Simulation summary

HgCuPd₆RhRuSc₁₀ (#129) / r²SCAN / compression modulus: 117 GPa